Cs₃Ge₂S₄ (C2/c, monoclinic); r2SCAN+rVV10; Ge–S nearest-neighbor distance 2.22 Å; Cs–S nearest-neighbor distance 3.50 Å
Ir₂TiV (Amm2, orthorhombic); r²SCAN; total DOS at the Fermi energy calculated with SOC 0.47 per eV per atom; atomization energy per atom with SOC 6.29 eV/atom